Relaxed structures from a DFT study of Er on Al's site in In3AlAs4 (P-43m)

They can include metastable forms and reference structures, such as a clean host or a free molecule. Learned potentials proposed many of the starting structures, and made any amorphous part.

A periodic cell (Al5As24ErIn18), relaxed in r2SCAN+rVV10:
48
Lattice="-5.9727 -5.9727 5.9727 -5.9727 5.9727 5.9727 -5.9727 0 -11.9455" pbc="T T T"
As -7.375 1.396 -7.442
Er -11.951 -5.942 -5.962
In -8.902 -2.926 -5.964
Al -5.948 0.001 -6.004
In -8.911 2.924 -5.985
As -4.568 1.458 -4.583
As -7.358 -1.386 -4.536
As -10.519 1.432 -4.545
As -10.371 -4.389 -4.391
In -5.971 -2.981 -2.985
In -14.881 -0.015 -3.017
In -8.964 0.007 -2.999
In -3.043 0.012 -3.044
In -11.933 -2.915 -2.927
In -11.952 2.926 -2.929
As -7.406 1.438 -1.452
As -10.509 -1.371 -1.387
As -4.53 -1.438 -1.44
As -13.39 1.395 -1.382
As -10.499 4.527 -1.439
Al -5.971 0.006 -0.053
In -8.961 -2.966 -0.003
In -8.961 2.972 0
Al -11.953 0.006 0.054
As -13.395 -1.439 1.437
As -7.412 -1.374 1.385
As -4.53 1.395 1.382
As -7.422 4.527 1.438
As -10.515 1.436 1.45
In -5.983 -2.917 2.923
In -5.965 2.932 2.926
In -11.953 -2.978 2.98
In -14.877 0.012 3.043
In -8.954 0.007 2.994
In -3.035 -0.018 3.012
As -7.541 -4.395 4.388
As -4.43 4.406 4.424
As -10.56 -1.386 4.532
As -7.398 1.433 4.538
As -4.566 -1.44 4.565
As -13.35 1.455 4.583
In -9.017 -2.932 5.956
Al -11.971 -0.002 6.005
Al -5.975 0.005 5.972
In -9.013 2.921 5.976
As -7.382 -1.443 7.376
As -10.544 1.393 7.439
As -7.525 4.389 7.523

A periodic cell (Al5As24ErIn18, charge +2), relaxed in r2SCAN+rVV10:
48
Lattice="-5.9727 -5.9727 5.9727 -5.9727 5.9727 5.9727 -5.9727 0 -11.9455" pbc="T T T"
As -7.7 -1.738 -10.18
As -7.418 1.373 -7.469
As -10.599 -1.499 -7.286
In -8.851 -3.041 -6.068
Al -5.987 -0.035 -6.024
Al -11.925 0.011 -5.903
In -8.818 2.993 -5.911
As -10.301 -4.999 -4.999
As -7.378 -1.475 -4.575
As -10.432 1.434 -4.57
As -4.61 1.43 -4.639
In -3.124 0.027 -3.068
In -8.881 0.001 -3.031
In -11.796 2.958 -2.963
In -12.05 -2.881 -2.879
In -14.856 0.076 -2.934
As -10.425 -1.433 -1.467
As -7.379 1.46 -1.458
As -4.527 -1.427 -1.406
As -13.203 1.406 -1.438
As -10.448 4.581 -1.447
As -16.257 -1.023 -0.968
In -8.94 -3.001 0.009
Al -11.862 -0.032 0.021
Al -5.988 0.036 -0.039
Er -0.682 -0.035 -0.032
In -8.947 2.977 -0.012
As -7.397 -1.372 1.373
As -10.46 1.426 1.438
As -4.518 1.431 1.44
As -13.218 -1.473 1.466
As -7.438 4.587 1.45
In -5.962 -2.899 2.905
In -14.825 -0.059 2.944
In -6.14 2.867 2.875
In -11.844 -3.01 3.023
In -8.904 0.014 2.998
In -11.897 2.988 2.972
In -3.152 -0.062 3.108
As -7.723 -4.219 4.249
As -10.564 -1.318 4.541
As -13.383 1.472 4.505
As -7.396 1.452 4.643
In -9.085 -2.864 5.963
Al -12.022 0.025 5.955
In -9.102 2.882 6.044
As -7.432 -1.43 7.401
As -10.602 1.329 7.468

A periodic cell (Al5As24ErIn18, charge -2), relaxed in r2SCAN+rVV10:
48
Lattice="-5.9727 -5.9727 5.9727 -5.9727 5.9727 5.9727 -5.9727 0 -11.9455" pbc="T T T"
As -7.301 1.343 -7.45
As -10.5 -1.408 -7.404
In -8.978 -3.023 -5.985
Al -5.866 0.01 -5.961
In -8.805 2.829 -5.949
As -10.511 -4.566 -4.552
As -7.396 -1.424 -4.633
As -10.517 1.403 -4.543
As -4.365 1.212 -4.399
In -11.907 -2.981 -3.003
In -5.969 -2.923 -3.044
In -8.939 -0.059 -3.009
In -14.819 0.009 -3.043
In -11.974 2.985 -3.006
In -2.52 -0.378 -2.664
As -16.12 -1.562 -1.485
As -7.36 1.399 -1.53
As -10.513 4.542 -1.51
As -10.502 -1.446 -1.408
As -4.58 -1.443 -1.399
As -13.337 1.425 -1.413
In -9.006 2.891 -0.173
Al -11.932 -0.019 0.014
Al -5.945 0.075 0.006
In -9.032 -3.076 0.058
As -7.465 4.488 1.124
As -7.429 -1.385 1.311
As -13.313 -1.483 1.439
As -10.503 1.428 1.424
As -1.668 -1.592 1.524
As -4.777 1.574 1.616
In -11.815 -3.052 2.914
In -6.023 -2.842 2.943
In -14.881 0.007 2.948
In -8.912 -0.025 2.977
In -3.073 0.073 2.954
In -6.312 3.435 3.29
As -7.626 -4.142 4.486
As -10.57 -1.354 4.504
As -13.39 1.518 4.481
As -7.457 1.421 4.593
Er -6.19 5.813 5.658
Al -12.037 0.032 5.868
Al -5.98 -0.012 5.941
In -9.163 2.834 6.038
In -9.208 -2.889 6.113
As -7.372 -1.447 7.356
As -10.68 1.312 7.513

A periodic cell (Al11As48ErIn36), relaxed in r2SCAN+rVV10:
96
Lattice="5.9727 11.9455 5.9727 5.9727 5.9727 -11.9455 -5.9727 11.9455 -5.9727" pbc="T T T"
Er 0.006 17.907 -17.91
As 1.429 16.488 -13.377
Al 0.009 11.946 -11.943
In -2.988 14.928 -11.935
In 2.988 14.931 -11.948
Al 0 17.915 -11.947
In 2.985 20.909 -11.94
As 4.544 10.515 -10.515
As 1.434 13.373 -10.52
As -1.427 16.49 -10.518
As 4.548 16.482 -10.519
As 1.428 19.345 -10.52
As 4.545 22.47 -10.516
In 0.012 8.955 -8.962
In 2.987 11.945 -8.96
In 0 14.923 -8.968
In 5.973 14.925 -8.956
In 2.992 17.916 -8.968
In 5.969 20.905 -8.962
In 2.983 23.886 -8.954
In 5.977 9.015 -8.901
In 5.964 26.824 -8.905
As 4.543 7.401 -7.402
As 1.429 10.517 -7.4
As 7.406 10.559 -7.358
As -1.429 13.374 -7.403
As 4.54 13.371 -7.399
As 1.437 16.476 -7.421
As 7.404 16.484 -7.402
As 4.55 19.341 -7.406
As 1.425 22.458 -7.398
As 7.377 22.493 -7.42
As 4.527 25.289 -7.364
Al 0.001 5.975 -5.964
In 2.978 8.949 -5.973
Al -0.001 11.942 -5.973
In 2.986 14.929 -5.974
In 8.901 14.872 -5.964
In -2.928 14.987 -5.968
Al 0.026 17.915 -6.004
Al 5.978 17.914 -5.974
In 3 20.909 -5.983
In 8.912 20.954 -5.979
Al 5.942 11.942 -5.947
As 1.456 19.318 -4.588
As 4.586 22.446 -4.572
As 1.425 7.4 -4.538
As -1.431 10.516 -4.544
As 4.524 10.503 -4.537
As 7.357 13.344 -4.516
As 1.426 13.372 -4.545
As -1.386 16.532 -4.54
As 4.548 16.486 -4.549
As 7.409 19.342 -4.547
As -4.407 13.522 -4.407
As 10.371 16.344 -4.403
In -2.988 5.982 -2.988
In 2.986 5.972 -2.987
In -0.003 8.959 -2.986
In 5.972 8.957 -2.988
In 2.978 11.943 -2.981
In 0.006 14.937 -2.988
In 5.962 14.937 -2.973
In 2.992 17.913 -2.991
In 0.009 20.846 -3.045
In 3.04 23.883 -3.038
In -2.94 11.954 -2.94
In 8.908 17.91 -2.933
As 1.569 22.319 -1.573
As 1.431 4.542 -1.43
As -1.427 7.398 -1.427
As 4.546 7.398 -1.433
As 1.427 10.509 -1.425
As -1.4 13.388 -1.4
As 4.539 13.367 -1.423
As 1.43 16.496 -1.428
As 7.373 16.474 -1.387
As 4.581 19.318 -1.447
As -1.427 19.351 -1.427
Al 0.001 5.967 0
In 2.989 8.953 0
Al 0.001 11.935 0.001
Al 5.972 11.941 0.005
In 2.984 14.932 -0.004
Al 0.002 17.922 0.001
In 3.04 20.853 -0.009
As 1.427 7.396 1.428
As 4.544 10.511 1.431
As 1.403 13.382 1.403
As 7.399 13.37 1.436
As 4.525 16.521 1.404
As 1.428 19.355 1.428
In 2.943 11.948 2.942
In 5.967 14.982 2.938
In 2.989 5.977 2.989
As 4.415 13.506 4.415

A periodic cell (Al5As24ErIn18), relaxed in HSE06:
48
Lattice="-5.9727 -5.9727 5.9727 -5.9727 5.9727 5.9727 -5.9727 0 -11.9455" pbc="T T T"
As -7.377 1.4 -7.44
Er -11.952 -5.946 -5.964
In -8.899 -2.923 -5.964
Al -5.95 0.005 -6
In -8.907 2.922 -5.98
As -4.564 1.459 -4.581
As -7.36 -1.388 -4.534
As -10.514 1.429 -4.541
As -10.352 -4.376 -4.375
In -3.042 0.003 -3.05
In -5.97 -2.978 -2.983
In -14.883 -0.014 -3.018
In -8.96 0.005 -2.995
In -11.935 -2.916 -2.927
In -11.945 2.923 -2.927
As -7.403 1.443 -1.453
As -10.509 -1.376 -1.391
As -4.531 -1.436 -1.441
As -13.389 1.4 -1.386
As -10.502 4.528 -1.435
In -8.96 -2.966 -0.002
Al -11.951 0.008 0.049
Al -5.971 0.009 -0.049
In -8.961 2.971 -0.003
As -13.39 -1.438 1.438
As -7.412 -1.376 1.388
As -4.529 1.401 1.385
As -7.42 4.524 1.432
As -10.515 1.442 1.45
In -5.982 -2.916 2.922
In -5.972 2.927 2.926
In -11.949 -2.977 2.98
In -14.876 0.004 3.047
In -8.96 0.004 2.992
In -3.037 -0.016 3.015
As -7.561 -4.379 4.371
As -4.411 4.383 4.407
As -10.559 -1.388 4.534
As -7.405 1.429 4.536
As -4.564 -1.438 4.564
As -13.355 1.458 4.579
In -9.018 -2.927 5.957
Al -11.972 0.002 6
Al -5.975 0.006 5.972
In -9.017 2.918 5.972
As -7.385 -1.439 7.379
As -10.543 1.397 7.437
As -7.545 4.37 7.543

A periodic cell (Al5As24ErIn18, charge +2), relaxed in HSE06 with forces of up to 0.15 eV/Å left:
48
Lattice="-5.9727 -5.9727 5.9727 -5.9727 5.9727 5.9727 -5.9727 0 -11.9455" pbc="T T T"
As -7.718 -1.746 -10.182
As -7.426 1.372 -7.457
As -10.593 -1.502 -7.294
In -8.835 -3.027 -6.079
Al -5.97 -0.031 -6.021
Al -11.919 0.013 -5.914
In -8.809 2.991 -5.89
As -10.23 -5.021 -5.018
As -7.381 -1.463 -4.577
As -10.44 1.446 -4.57
As -4.593 1.434 -4.636
In -3.129 0.018 -3.067
In -8.891 0.006 -3.038
In -11.805 2.967 -2.966
In -14.846 0.105 -2.942
In -12.117 -2.805 -2.809
As -10.415 -1.42 -1.452
As -7.386 1.45 -1.458
As -10.445 4.578 -1.458
As -4.539 -1.436 -1.422
As -13.194 1.417 -1.441
As -16.194 -0.992 -0.943
In -8.93 -3.005 0.002
Al -11.862 -0.024 0.028
Al -5.988 0.023 -0.041
Er -0.641 -0.031 -0.007
In -8.953 2.974 -0.025
As -7.405 -1.377 1.378
As -10.461 1.435 1.44
As -4.516 1.426 1.431
As -7.45 4.585 1.439
As -13.199 -1.487 1.477
In -6.204 2.811 2.822
In -5.976 -2.902 2.915
In -11.842 -3.028 3.028
In -14.801 -0.079 2.953
In -8.925 0.004 2.992
In -11.912 2.986 2.963
In -3.152 -0.056 3.105
As -7.726 -4.236 4.255
As -10.565 -1.33 4.539
As -13.379 1.465 4.503
As -7.419 1.444 4.642
In -9.086 -2.868 5.96
Al -12.012 0.024 5.958
In -9.119 2.888 6.033
As -7.443 -1.416 7.393
As -10.605 1.339 7.475

A periodic cell (Al5As24ErIn18, charge -2), relaxed in HSE06:
48
Lattice="-5.9727 -5.9727 5.9727 -5.9727 5.9727 5.9727 -5.9727 0 -11.9455" pbc="T T T"
As -7.308 1.337 -7.461
As -10.503 -1.415 -7.402
In -8.97 -3.012 -5.975
Al -5.861 0.023 -5.963
In -8.798 2.832 -5.953
As -7.386 -1.413 -4.628
As -10.503 -4.554 -4.547
As -10.511 1.408 -4.55
As -4.362 1.218 -4.396
In -11.906 -2.983 -3
In -5.97 -2.931 -3.046
In -8.941 -0.052 -3.013
In -14.825 0.007 -3.044
In -11.971 2.971 -2.999
In -2.522 -0.381 -2.655
As -16.122 -1.576 -1.499
As -7.359 1.398 -1.527
As -10.515 4.543 -1.513
As -10.497 -1.442 -1.411
As -4.584 -1.45 -1.406
As -13.348 1.421 -1.407
In -9 2.9 -0.171
Al -11.931 -0.02 0.016
Al -5.939 0.071 0.007
In -9.035 -3.074 0.06
As -7.462 4.493 1.136
As -7.432 -1.385 1.31
As -13.321 -1.478 1.444
As -10.497 1.432 1.418
As -1.673 -1.602 1.55
As -4.777 1.578 1.61
In -11.82 -3.057 2.909
In -6.023 -2.845 2.935
In -14.885 0.015 2.951
In -8.922 -0.028 2.971
In -3.089 0.073 2.953
In -6.321 3.432 3.296
As -7.631 -4.14 4.47
As -10.573 -1.365 4.5
As -13.391 1.518 4.488
As -7.46 1.413 4.586
Er -6.192 5.811 5.673
Al -12.031 0.029 5.871
Al -5.982 -0.015 5.944
In -9.149 2.845 6.03
In -9.203 -2.892 6.107
As -7.373 -1.453 7.36
As -10.667 1.323 7.503

A periodic cell (Al5As24ErIn18), relaxed in DD-RSH-CAM with forces of up to 0.10 eV/Å left:
48
Lattice="-5.9727 -5.9727 5.9727 -5.9727 5.9727 5.9727 -5.9727 0 -11.9455" pbc="T T T"
As -7.373 1.395 -7.439
Er -11.952 -5.944 -5.963
In -8.896 -2.92 -5.965
Al -5.949 0.004 -6.001
In -8.905 2.919 -5.98
As -4.568 1.457 -4.585
As -7.355 -1.383 -4.536
As -10.517 1.427 -4.543
As -10.349 -4.372 -4.372
In -3.045 0.003 -3.052
In -5.97 -2.979 -2.983
In -14.88 -0.014 -3.019
In -8.96 0.004 -2.995
In -11.936 -2.913 -2.925
In -11.945 2.921 -2.925
As -7.401 1.44 -1.452
As -10.511 -1.37 -1.386
As -4.533 -1.434 -1.438
As -13.387 1.395 -1.382
As -10.503 4.529 -1.433
Al -5.971 0.009 -0.052
In -8.96 -2.965 -0.002
In -8.961 2.97 -0.003
Al -11.951 0.008 0.052
As -13.388 -1.437 1.436
As -7.41 -1.371 1.383
As -10.517 1.439 1.448
As -4.531 1.396 1.38
As -7.418 4.526 1.43
In -5.981 -2.913 2.919
In -5.972 2.925 2.923
In -11.949 -2.977 2.98
In -14.874 0.003 3.049
In -8.959 0.003 2.992
In -3.04 -0.016 3.017
As -7.563 -4.376 4.368
As -4.41 4.381 4.405
As -10.564 -1.384 4.536
As -7.402 1.428 4.539
As -4.568 -1.436 4.568
As -13.351 1.456 4.583
In -9.021 -2.924 5.957
Al -11.973 0.002 6.001
Al -5.975 0.007 5.972
In -9.02 2.915 5.971
As -7.381 -1.437 7.375
As -10.547 1.393 7.436
As -7.547 4.367 7.545

A periodic cell (Al5As24ErIn18, charge +2), relaxed in DD-RSH-CAM with forces of up to 0.12 eV/Å left:
48
Lattice="-5.9727 -5.9727 5.9727 -5.9727 5.9727 5.9727 -5.9727 0 -11.9455" pbc="T T T"
As -7.718 -1.756 -10.164
As -7.413 1.367 -7.47
As -10.603 -1.502 -7.281
In -8.845 -3.033 -6.07
Al -5.982 -0.035 -6.023
Al -11.923 0.014 -5.906
In -8.81 2.986 -5.909
As -10.279 -5.003 -5.004
As -7.375 -1.468 -4.575
As -10.434 1.437 -4.573
As -4.611 1.434 -4.644
In -3.132 0.026 -3.074
In -8.884 0.002 -3.032
In -11.797 2.956 -2.958
In -12.057 -2.87 -2.87
In -14.848 0.079 -2.942
As -10.423 -1.43 -1.463
As -7.381 1.454 -1.453
As -4.53 -1.427 -1.408
As -13.202 1.403 -1.434
As -10.447 4.582 -1.446
As -16.232 -1.015 -0.961
In -8.935 -3.002 0.006
Al -11.861 -0.033 0.021
Al -5.984 0.035 -0.038
Er -0.685 -0.036 -0.025
In -8.947 2.977 -0.012
As -7.399 -1.367 1.368
As -10.462 1.424 1.435
As -4.516 1.432 1.439
As -13.213 -1.475 1.467
As -7.436 4.59 1.451
In -5.963 -2.893 2.901
In -14.818 -0.064 2.949
In -6.145 2.862 2.873
In -11.845 -3.016 3.026
In -8.907 0.015 2.997
In -11.897 2.988 2.968
In -3.159 -0.061 3.114
As -7.735 -4.208 4.234
As -10.569 -1.314 4.536
As -13.378 1.47 4.504
As -7.399 1.454 4.648
In -9.091 -2.859 5.961
Al -12.022 0.024 5.955
In -9.115 2.878 6.042
As -7.428 -1.43 7.393
As -10.608 1.322 7.472

A periodic cell (Al5As24ErIn18, charge -2), relaxed in DD-RSH-CAM:
48
Lattice="-5.9727 -5.9727 5.9727 -5.9727 5.9727 5.9727 -5.9727 0 -11.9455" pbc="T T T"
As -7.301 1.33 -7.459
As -10.503 -1.413 -7.4
In -8.97 -3.013 -5.975
Al -5.856 0.023 -5.96
In -8.795 2.826 -5.951
As -7.385 -1.408 -4.633
As -10.515 1.404 -4.551
As -10.505 -4.558 -4.547
As -4.359 1.206 -4.391
In -11.905 -2.982 -2.999
In -5.97 -2.928 -3.048
In -8.941 -0.053 -3.012
In -14.82 0.009 -3.048
In -11.97 2.971 -2.998
In -2.528 -0.376 -2.663
As -16.116 -1.577 -1.501
As -7.354 1.397 -1.527
As -10.516 4.548 -1.51
As -10.499 -1.44 -1.405
As -4.587 -1.443 -1.406
As -13.344 1.418 -1.402
In -9.004 2.895 -0.173
Al -11.931 -0.02 0.019
Al -5.937 0.075 0.006
In -9.038 -3.077 0.064
As -7.462 4.493 1.13
As -7.43 -1.382 1.3
As -13.317 -1.477 1.443
As -10.498 1.428 1.42
As -1.678 -1.603 1.551
As -4.789 1.578 1.615
In -11.815 -3.058 2.907
In -6.023 -2.84 2.932
In -14.882 0.016 2.953
In -8.919 -0.032 2.97
In -3.091 0.078 2.954
In -6.317 3.429 3.29
As -7.638 -4.132 4.468
As -10.577 -1.361 4.503
As -13.388 1.52 4.491
As -7.456 1.412 4.586
Er -6.192 5.814 5.675
Al -12.033 0.031 5.871
Al -5.981 -0.014 5.941
In -9.154 2.842 6.028
In -9.211 -2.889 6.113
As -7.368 -1.453 7.353
As -10.674 1.318 7.505
